Calculated properties

trigonal Cr$_{2}$YO$_{6}$ (space group #162), point defect Ti$_{Cr}$, 1 in 6
functional: r2SCAN
lattice constant a: 4.952 Å
length of lattice vector c: 4.820 Å
doped-site bond distance d$_{avg}$, averaged over the 6 nearest neighbours: 1.943 Å
per-atom volume change ΔV/V$_{0}$: 1.163 %

hexagonal Bi$_{3}$CuLa$_{5}$ (space group #193), point defect Co$_{Cu}$, 1 in 4
functional: r2SCAN+rVV10
maximum local spin moment: 0.611 μ_B

Ti2VO6 (space group P42/mnm), neutral H interstitial, 36-atom cell, from the pure elements
functional: r2SCAN
energy of formation: 1.30 eV

monoclinic TiHfTe$_{4}$ (space group #10), 2D slab, 1 layer
functional: optB88-vdW
remark: doubtful
electronic DOS in a window of about ±0.2 eV centered on the Fermi energy: 0.315 states/eV per atom

Ni4B4ClF19 (space group C2)
functional: r2SCAN+rVV10
remark: not the ground state
maximum local spin moment: 1.768 μ_B

famatinite-type Cu$_{3}$AsSe$_{4}$, point defect Te$_{Se}$, 1 in 16
functional: PBEsol
substitution energy E$_{sub}$: 0.35 eV

monoclinic ZnCaAs (010) (space group #12), 12.6 Å film
functional: HSE06
computed bandgap: 0.94 eV

monoclinic Ni$_{5}$Pt$_{6}$Mn (001) (space group #10), 12.9 Å film
functional: HISS
remark: doubtful: the cells may be in different spin or electronic states, so their differences needn't come from the stated change
net magnetization: 0.98 Bohr magnetons per atom

monoclinic Cu$_{2}$YLaS$_{2}$Te$_{2}$ (space group #7)
functional: r2SCAN+SOC
volume per atom: 22.8 Å³ per atom

monoclinic SrGeN$_{2}$ (space group #14), point defect Li$_{i}^{0}$, 32-atom cell
functional: HSE06
maximum change in position of a host atom: 0.590 Å

kesterite-type ZnCu$_{2}$GeTe$_{4}$, point defect Sn$_{Te}$, 1 in 16
functional: mBEEF
remark: doubtful: it includes the strain energy of another functional's geometry
substitution energy E$_{sub}$: 1.39 eV

tetragonal Pt$_{2}$Hf$_{2}$Sc (space group #127), point defect V$_{Pt}^{0}$, 30-atom cell
functional: HSE06
electronic DOS in a window of about ±0.4 eV centered on the Fermi energy: 0.742 states/eV per atom

alpha-niobium dioxide, point defect V$_{O}^{0}$ (site 4 of 4), 48-atom cell, Nb-rich
functional: rVV10
remark: doubtful: it includes the strain energy of another functional's geometry
energy of formation: 1.81 eV

monoclinic Nb$_{2}$Mg$_{2}$O$_{7}$ (010) (space group #12), 8.7 Å film
functional: r2SCAN
ionization energy: 7.38 eV

trigonal AlHgCsF$_{6}$ (space group #149)
functional: r2SCAN
lattice constant a: 5.653 Å
length of lattice vector c: 6.224 Å

rhombohedral Ba$_{4}$As (space group #166), point defect Sr$_{Ba}$ (12-fold site), 1 in 28
functional: r2SCAN
substitution energy E$_{sub}$: -0.05 eV